Simulation summary

[QSGW with the vertex] B3 aluminum antimonide: vertex-corrected QSGW band gap = 2.04 eV, minimum direct band gap from QSGW with vertex corrections = 2.44 eV [measured: band gap 1.6 eV (300 K), smallest direct gap 2.22 eV (zincblende, 298 K, electroreflectance)]
[r2SCAN] triclinic Fe2 La1 O12 Sr3 Ta2 in P1, No. 1: maximum local magnetic moment = 3.70 μ_B, magnetization = 0.00 T, energetic preference for ferromagnetism over the lowest-lying alternative ordering = -5 meV per magnetic atom
[r²SCAN with independent particles and G0W0's gap] 4H-zinc sulfide in P63mc, No. 186, gap: G0W0, wavelength: 589, thickness: 500: spread of the absorption onset energy E_onset between polarisations = 0.04 eV, optical absorption coefficient α at 589 nm = 0.00 per μm, maximum theoretical power conversion efficiency (PCE) of a solar absorber layer 500 nm thick = 0.4 %, high-frequency dielectric constant ε∞ in the independent-particle approximation = 5.04, νd = 22.9 [measured: ZnS (phase not stated): electronic permittivity 5.13]
[r²SCAN+rVV10] monoclinic Ag1 Al2 Cu1 Se2 Te2 in C2, No. 5, (001)-oriented surface: E_surf = 0.7 J m⁻²
[r2SCAN] Hf2CS MAX phase: Ep,mid/Ep,max of the three principal plasma energies = 1, solar absorptivity of a planar surface = 46 %, luminous transmittance in daylight (10 nm film) = 40 %, plasmonic quality factor −ε1/ε2 at 633 nm = 0.32, reflectivity at 633 nm = 55 %, difference in reflectivity between polarization directions at a wavelength of 633 nm = 24 points
[Boltzmann equation in r²SCAN+rVV10] monoclinic F3 In2 in C2/m, No. 12: mean relative phonon linewidth at room temperature (BTE, r2SCAN) = 9.41 %
[r2SCAN] rhombohedral Cr3 In1 S8 Zn2 in R-3m, No. 166 (remark: without LO-TO splitting): highest Γ-point phonon frequency = 380 cm^-1
[r2SCAN] tetragonal Ga10 Hf11 in I4/mmm, No. 139: elastic shear modulus = 81 GPa, tensile modulus = 202 GPa
[HSE06] AgCdGaTe3 in Cm, temperature: 300: κL along c at room temperature (HSE06, phonon BTE) = 2.18 W/m-K
[HSE06, on the structure from r²SCAN, of the electrons alone, at long wavelengths] orthorhombic Ba1 Cd1 O2 in Pnma, No. 62: refractive index n (HSE06) = 2.076, optical birefringence from the HSE06 hybrid functional = 0.019
[r²SCAN+rVV10, harmonic] orthorhombic Li4 Pt3 Zn2 in Cccm, No. 66: DFT (r2SCAN) frequency of the lowest-lying period-doubling lattice mode (imaginary taken as negative) = -107 cm^-1, highest zone-centre mode frequency from r²SCAN, neglecting LO–TO splitting = 538 cm^-1, minimum optical phonon frequency at q = 0 (r2SCAN, imaginary given as negative) = -120 cm^-1, upper limit of the r2SCAN phonon spectrum = 538 cm^-1, most negative vibrational frequency with the r2SCAN meta-GGA (0 if all frequencies are real) = -120 cm^-1
[r²SCAN with the gap of VASP's r²SCAN+rVV10, with independent particles] orthorhombic Cu2 Li1 O2 in Pnma, No. 62, gap: own, wavelength: 365, period: 100, width: 30, height: 150: film RI at 365 nm = 2.50, film extinction coefficient at 365 nm = 1.17